First-principles data

We ran r2SCAN on an O atom (of a hydroxyl; neighbours Ga at 1.86 Å (which has 5 O), In at 2.16 Å (5 O); H at 1.026 Å; 1.03 Å from the defect) at interstitial H (charge +1; as a hydroxyl; nearest metals In at 2.3 Å, Ga at 2.4 Å, Ga at 2.7 Å, In at 3.0 Å and In at 3.2 Å) in indium gallium oxide (amorphous, 2 In per 1 Ga) (remark: such values missed their lab check; a learned potential made the glass; the sign means little, as η is near 1) and found that its ¹⁷O C_Q is -3.85 MHz and its asymmetry parameter of the nuclear quadrupole interaction is 0.87.
We ran HSE06 on an O vacancy near the interface of Hf0.5Zr0.5O2/SiO2 on Si(001) (0.6 Å into the amorphous SiO2 from interface 2, the first interface of SiO2 with Hf0.5Zr0.5O2, at a site bonded to 2 Si) (remark: one site in one model; a metastable level; the carrier is trapped on other atoms nearby; not converged with the cell's size; this method missed its lab check) and found that its E_t − E_v (+2/+1), Si is 1.05 eV, its depth of the (+2/+1) transition level below the Si conduction band edge is 0.08 eV, its (+2/+1) charge transition level above the a-SiO2 VBM is 4.57 eV, its trap depth below the conduction band of amorphous SiO2, +2/+1 transition is 2.90 eV, its (+2/+1) charge transition level above the a-Hf0.5Zr0.5O2 VBM is 4.15 eV and its trap depth below the conduction band of amorphous Hf0.5Zr0.5O2, +2/+1 transition is 1.15 eV.
When α-quartz SiO2(0001) with 9.7 F per nm², after replacing 1.4 O per nm² by 2 F each (1.44 nm² cell) is calculated with rev-vdW-DF2//r2SCAN+rVV10, the vacuum potential energy step change from the unmodified surface, relative to the deep-slab potential is 0.01 eV.
When an unsupported 6-cation-layer (111) slab cleaved from ferroelectric o-Hf0.5Zr0.5O2 (Pca21) (polar axis c, Hf and Zr in alternate planes, with 1 × (OH⁻ added on the positive face and H⁺ added on the negative face), doped with 2 N for O and 1 O vacancy per 45 Å² cell, dopants in the outermost cation layer at the polarization's positive face) is calculated with LDA on r2SCAN+rVV10 geometries (remark: not checked against measurements; includes a lasting rearrangement of the host), the ΔE_sol (reactant NH3, product H2O) is 2.108 eV per N.
When a free-standing (101) film of 6 cation layers cut from tetragonal (P42/nmc) HfO2 (indexed on a 3.6 × 3.6 × 5.2 Å cell, bare, doped with 2 Gd for Hf and 1 O vacancy per 45 Å² cell, dopants in the second cation layer) is calculated with r2SCAN+rVV10 (remark: not checked against measurements; the doped film is only metastable), the dopant-induced mean bond-vector change of cation layer 1 (layers counted from the face near the dopants) is 0.52 angstrom, the dopant-induced mean bond-vector change of cation layer 2 (layers counted from the face near the dopants) is 0.34 angstrom, the dopant-induced mean bond-vector change of cation layer 3 (layers counted from the face near the dopants) is 0.13 angstrom, the dopant-induced mean bond-vector change of cation layer 4 (layers counted from the face near the dopants) is 0.06 angstrom, the dopant-induced mean bond-vector change of cation layer 5 (layers counted from the face near the dopants) is 0.03 angstrom and the dopant-induced mean bond-vector change of cation layer 6 (layers counted from the face near the dopants) is 0.02 angstrom.
When the reaction Y-O + NH3 → Y-NH2 + H-O of one molecule with one Y-O bond in amorphous Y2Si2O7 (at one 2.3 Å bond picked as typical, with the attacked Y bonded to 7 O, and the leaving O to 1 Si and 3 Y at angles of 98°, 105° and 129° to the bond) is calculated with PBE0-D3(BJ) on r2SCAN+rVV10 geometries (remark: not checked against measurements; a learned potential made the glass; the search is unsure in glasses with a metal), the energy of the unreacted molecule adjacent to the bond vs. the isolated molecule and guest-free glass is -0.13 eV.
When the TaN/Al0.86B0.14N/TaN stack in short circuit ((0001)-oriented wurtzite film, Ta-terminated (111) electrodes) (film thickness 8 cation layers, ordered zigzag chains of the minor cation, B1-TaN constrained to the film's in-plane lattice, one domain) is calculated with PBEsol on r2SCAN+rVV10 geometries (remark: the same calculation in HSE06 missed its lab check; an interface reacted), the electron injection barrier at the electrode from which the polarization points away is 1.81 eV, the n-type Schottky barrier with polarisation pointing towards the interface is 1.90 eV, the φ_Bp at the interface where P points from the electrode into the film is 2.61 eV and the Schottky barrier for holes Φ_Bp (P toward the contact) is 2.53 eV.
We ran transition-state theory on rev-vdW-DF2//r2SCAN+rVV10 on the ligand transfer Cl* + Zn(C2H5)2 → C2H5* + ZnCl(C2H5), which hands C2H5 to a top La atom (originally bonded to 8 Cl) on LaCl3 (10-10) (cell area 1.96 nm²) (remark: r2SCAN+rVV10 missed its lab check on barriers; a lower path may exist; the products lie above the transition state) and found that its log10 of the rate per empty site in s⁻¹ for gas-phase reactant at 1 Torr crossing the barrier at 150 °C is -6.9, its log10 of the rate per empty site in s⁻¹ for gas-phase reactant at 1 Torr crossing the barrier at 250 °C is -5.5, its log10 of the rate per empty site in s⁻¹ for gas-phase reactant at 1 Torr crossing the barrier at 350 °C is -4.4, its common logarithm of the elementary-step rate constant in s⁻¹ at 150 °C, referenced to the adsorbed state is -2.2, its common logarithm of the elementary-step rate constant in s⁻¹ at 250 °C, referenced to the adsorbed state is 0.8 and its common logarithm of the elementary-step rate constant in s⁻¹ at 350 °C, referenced to the adsorbed state is 2.8.
When an In atom (neighbours O at 2.13, 2.15, 2.17, 2.19 and 2.46 Å; H at 1.84 Å; nearest metal In at 2.98 Å; 1.84 Å from the defect) at an O vacancy holding one H (charge +1; as H on metal; the missing O was bonded to 3 In and 2 Zn; nearest metals Zn at 1.9 Å, In at 2.1 Å, In at 2.5 Å, In at 2.7 Å and Zn at 2.7 Å) in indium zinc oxide (amorphous, 1 In per 2 Zn) is calculated with r2SCAN (remark: such values missed their lab check, which had only other elements; a learned potential made the glass), the ¹¹⁵In quadrupole coupling C_Q (eQV_zz/h) is 201 MHz and the asymmetry parameter of the nuclear quadrupole interaction is 0.30.
We ran HISS on Hf_Si close to the HfO2–Si(001) interface (0.4 Å into amorphous HfO2 from interface 2 = lower (001) Si face against HfO2, 2 O + 2 Si coordinated site) (remark: one site in one model; includes a wider rearrangement of the stack; the same calculation in HSE06 missed its lab check) and found that its E_t − E_v (+1/0), Si is 0.66 eV.
When a Si atom (bonded to 4 Si at 2.36 to 2.38 Å; 5.6 Å from the defect's centre; 1.7 Å into the Si from the Si/SiO2 interface at the channel's upper face) at interstitial H (charge 0; spin moment 1 μB; 1.4 Å into the amorphous SiO2 from the Si/SiO2 interface at the channel's upper face) in a stack of HfO2/SiO2/Si(001) is calculated with PBEsol ΔSCF on HSE06 geometries (remark: atoms' shifts narrowly missed their lab check; one small model of the interface; the mean of any spin-split line; the frozen core made Si's shifts 12% too large in test molecules), the E_B(Si 2p, with defect) − E_B(Si 2p, same atom without defect) is -0.01 eV.
We ran ωB97X-D3(BJ) on an intermediate of the gas-phase reaction CoCp(CO)2 + Si(OH)(OSiH3)3 → Co(OH)(CO)2 + Si(OSiH3)3(cyclo[CHCHCHCHCH]) (singlet, with both the old and the new bonds, off the path; second reactant: a molecular model of a lone silanol; surface modeled: silica) and found that its distance between the Si and C atoms that become bonded in the reaction is 1.91 angstrom and its Mayer bond order for the silicon–carbon bond established in the course of the reaction is 0.92.
We ran DD-PBE0 + transition-state theory with r2SCAN prefactors on H at an interstitial site in amorphous Ga-Zn oxide (Ga:Zn = 1:1 at. ratio) (162-atom model no. 8) (remark: a learned potential made the glass; the activation energy is too high, to judge by measurements) and found that its log D_0 (base 10, D_0 in cm²/s) from the Arrhenius relation D = D_0 exp(-E_a/kT), q = +1, 100 to 400 °C is -1.6.
When the reaction Al* + 3 F* + 2 CH3COOH(g) → AlF(CH3COO)2(g) + 2 HF(g) at the added Al atom (originally bonded to 5 F) on AlF3/α-AlF3(01-12) with one AlF3 unit added (cell area 1.92 nm²) is calculated with RPBE//r2SCAN+rVV10 (remark: r2SCAN+rVV10 missed its lab check on which materials etch), the overall energy of reaction per atom etched is 1.73 eV.
When HCO* → CO* + H* on Al/Cu-terminated η2-CuAl(001) (axes b < c < a) is calculated with RPBE//rev-vdW-DF2, the forward activation barrier from the adsorbed reactant is 0.71 eV.
When B/Ru(10-10) (single adatom) is calculated with RPBE (remark: the same calculation in r2SCAN+rVV10 missed its lab check on barriers; the slab's magnetism may be an artefact), the surface migration energy by the hopping mechanism, easiest direction is 0.768 eV.
When Zr on In's site next to interstitial O in bixbyite In2O3 [Ia-3] (charge 0, spin 1/2, on the In site with 6 O at a mean 2.19 Å, about C1 symmetry, nucleus: O with 3 In at 2.11 to 2.23 Å and 1 Zr at 2.18 Å, 2.49 Å from the atom with the most spin) is calculated with HSE06 (remark: this charge is never the stable one), the ¹⁷O isotropic hyperfine coupling constant is -6.95 MHz, the ¹⁷O anisotropic hfi parameter (A∥ − a)/2 is -4.39 MHz, the N↑ − N↓ in the atom's Voronoi cell is 0.022 electrons, the s contribution to the site's PAW-sphere spin magnetisation is 0.001 electrons and the p-projected spin magnetization within the atom's PAW sphere is 0.021 electrons.
We ran DD-RSH-CAM on a palladium-on-boron substitution (PdB) in Al7BN8 [Cm, monoclinic] (chemically ordered alloy) (remark: a charge may not be stable) and found that its q_max (stable charge states) is 2 e.
We ran HISS + transition-state theory with a kT/h prefactor on a near-interface Si dangling bond with three C back-bonds at SiO2/4H-SiC(1-100) (0.2 Å into the 4H-SiC from interface 1, total charge 0, reaction: Si• + H2O → Si-OH + H) (remark: one path at one site in one model; the products have a lower arrangement; not checked against measurements) and found that its log10 of the reverse-reaction rate per second with zero-point vibrational energy correction, 125 °C is 2.0 and its log10 of the reverse-reaction rate per second with zero-point vibrational energy correction, 400 °C is 6.7.
We ran r2SCAN+rVV10 on the reaction Si-O + H2 → Si-H + H-O of one molecule with one Si-O bond in non-crystalline MgSiO3 (for a representative 1.73 Å bond between the Si under attack (bound to 4 O) and the leaving-group O (bound to 2 Si and 1 Mg, at 94° and 158° to the bond)) (remark: this method missed its lab check on reaction energies; a learned potential made the glass; other bonds change too; the search is unsure in glasses with a metal) and found that its energy of reaction from the separated gas molecule and glass, negative when energetically favored is 1.77 eV.
When an O atom (neighbours Ga at 1.81 Å (which has 4 O), Ga at 1.85 Å (4 O), Zn at 1.93 Å (4 O)) in gallium zinc oxide (amorphous, 2 Ga per 1 Zn) (quenched, defect-free, sample ID 1, 1 eV broadening applied, energy calibrant: measured ZnO peak) is calculated with r2SCAN with a full core hole (remark: not checked against measurements; a learned potential made the glass), the σ_peak (O K-edge absorption, 1st of 3 peaks) is 1.34 Mb, the X-ray absorption cross-section σ at the 2nd of 3 O K-edge peaks is 0.42 Mb and the maximum cross-section of the 3rd of 3 peaks in the O K-edge absorption spectrum is 0.45 Mb.
We ran optB88-vdW on rev-vdW-DF2 geometries on an ordered monolayer of the sulfonic acid C18H38O3S (R-SO3H → RSO3* + H*, R = octadecyl, H* on a surface anion) on bare β-Ga2O3(010) (remark: this kind of calculation missed its lab check) and found that its coverage Γ of lowest E per molecule (tested at 1.46, 2.91 and 4.37) is 1.46 molecules/nm².
We ran r2SCAN+rVV10 on Si2H6 adsorbed on hydroxylated monoclinic HfO2(001), with 7.6 bridging OH per nm² (coverage 0.95 per nm², intact) and found that its closest bonding distance of adsorbate H to surface Hf is 2.50 angstrom, its largest change in Si–H bond distance upon adsorption is 0.016 angstrom and its maximum change in Si–Si bond length upon adsorption is 0.002 angstrom.
When a rhodium-on-aluminum substitution (RhAl) in rhombohedral LaAlO3 [R-3c, rhombohedral] is calculated with DD-RSH-CAM, the zero-phonon line for electron capture in charge state +1 is 4.49 eV, the reorganization energy for electron capture by the q = +1 defect is 0.95 eV, the mean energy of the phonons coupled to electron capture by a center of charge +1 is 85 meV, the lower bound on the HR factor for electron capture at charge +1 is 11.2, the classical barrier for nonradiative electron capture in the +1 charge state is 3.28 eV and the PL band maximum ħω_max for radiative capture of a CBM electron in charge state +1 is 3.53 eV.